Computed values

We ran GGA-PBEsol on MoWRu6Ge8 in R3 and found that its E_form is -0.23 eV/atom.
When YZr5Zn6 in Immm, No. 71 is calculated with GGA-PBEsol, the E_form is -0.28 eV/atom.
We ran GGA-PBEsol on Ta4VGe3 in I4/mcm and found that its E_form is -0.44 eV/atom.
When MgAgSb in I-4c2 is calculated with PET-OMAD-S (machine-learned potential), the E_form is -0.24 eV/atom.
When Y2InP in R-3m, No. 166 is calculated with r2SCAN+SOC, the E_form is -1.20 eV/atom.
When V2W in P63/mmc, No. 194 is calculated with HSE (remark: doubtful: it includes the strain energy of another functional's geometry), the E_form is -0.06 eV/atom.
We ran GGA-PBEsol on alpha-Sr2CrO4 in I4/mmm, No. 139 and found that its E_form is -2.64 eV/atom.
We ran vdW-DF3-opt2 on Y3AuZn2 in P-3m1, No. 164 (remark: doubtful: it includes the strain energy of another functional's geometry) and found that its E_form is -0.56 eV/atom.
When InGaS2Se in Cmc21, No. 36 is calculated with DFT-LDA (remark: doubtful: it includes the strain energy of another functional's geometry), the E_form is -0.66 eV/atom.
When KAgReCl6 in P312, No. 149 is calculated with MACE-MPA-0 (machine-learned potential), the E_form is -1.03 eV/atom.
When UNCl in P4/nmm, No. 129 is calculated with MACE-MPA-0 (machine-learned potential), the E_form is -1.68 eV/atom.
When InYGa in P-62m, No. 189 is calculated with HSE (remark: doubtful: it includes the strain energy of another functional's geometry), the E_form is -0.60 eV/atom.
We ran GGA-PBEsol on SrIr in Pnma, No. 62 and found that its E_form is -0.17 eV/atom.
When ordered Mo1.5W1.5Si in R32, No. 155 is calculated with r2SCAN-L, the E_form is -0.13 eV/atom.
We ran GGA-PBEsol on MnSnSb2O8 in Cmmm, No. 65 (remark: not the ground state) and found that its E_form is -1.51 eV/atom.
We ran BLYP on Mg2Sc2Ag3 in R-3m, No. 166 (remark: doubtful: it includes the strain energy of another functional's geometry) and found that its E_form is -0.23 eV/atom.
We ran vdW-DF on Y4Sc3 in I4/mmm, No. 139 (remark: doubtful: it includes the strain energy of another functional's geometry) and found that its E_form is 0.08 eV/atom.
When Ru3Al2B2 in Cmmm, No. 65 is calculated with HSE (remark: doubtful: it includes the strain energy of another functional's geometry), the E_form is -0.63 eV/atom.
When Ba4Ca2FeRuSe12 in C2/m, No. 12 is calculated with r²SCAN (remark: doubtful: it includes the strain energy of another functional's geometry), the E_form is -1.35 eV/atom.
When Ta2NbSi2 in P4/mbm, No. 127 is calculated with WC (remark: doubtful: it includes the strain energy of another functional's geometry), the E_form is -0.62 eV/atom.
When LuScTaNbO8 in P2, No. 3 is calculated with r²SCAN, the E_form is -3.48 eV/atom.
We ran MS-PBEl on ordered Mg0.25Hg0.75Se0.25Te0.75 in R3m, No. 160 (remark: doubtful: it includes the strain energy of another functional's geometry) and found that its E_form is -0.38 eV/atom.
When MgZnSiO4 in Cm, No. 8 is calculated with r²SCAN, the E_form is -2.50 eV/atom.
We ran SG4 on Sc8PdCu2 in C2/m, No. 12 (remark: doubtful: it includes the strain energy of another functional's geometry) and found that its E_form is -0.24 eV/atom.